Calculated properties

At the r2SCAN+rVV10 with HSE06 band edges level, the 2D heterostructure MgI2/SnSe (remark: this method failed a lab check: barrier for holes) shows a valence-band offset (SnSe minus MgI2) of 2.13 eV.

At the r2SCAN+rVV10 with HSE06 band edges level, PtS2 on TiNBr (remark: this method failed a lab check: barrier for holes) shows a valence-band offset (TiNBr minus PtS2) of -0.0323 eV.

According to r2SCAN+rVV10 with HSE06 band edges, the 2D heterostructure AlOCl/WTe2 (remark: this method failed a lab check: barrier for holes) has a valence-band offset (WTe2 minus AlOCl) of 4.23 eV.

According to r2SCAN+rVV10 with HSE06 band edges, the 2D heterostructure CdBr2/WSi2N4 (remark: this method failed a lab check: barrier for holes) has a valence-band offset (WSi2N4 minus CdBr2) of 2.25 eV.

According to r2SCAN+rVV10 with HSE06 band edges, the 2D heterostructure HfSe2/HfSSe (remark: this method failed a lab check: barrier for holes) has a valence-band offset (HfSSe minus HfSe2) of -0.326 eV.

At the r2SCAN+rVV10 with HSE06 band edges level, the 2D heterostructure SrFI/PdSe2 (remark: this method failed a lab check: barrier for holes) shows a valence-band offset (PdSe2 minus SrFI) of 1.28 eV.

According to r2SCAN+rVV10 with HSE06 band edges, the 2D heterostructure In2Se3-tet/ZrS3 (remark: this method failed a lab check: barrier for holes) has a valence-band offset (ZrS3 minus In2Se3-tet) of -1.12 eV.

At the r2SCAN+rVV10 with HSE06 band edges level, the 2D heterostructure MgCl2/In2Se3-oct (remark: this method failed a lab check: barrier for holes) shows a valence-band offset (In2Se3-oct minus MgCl2) of 2.27 eV.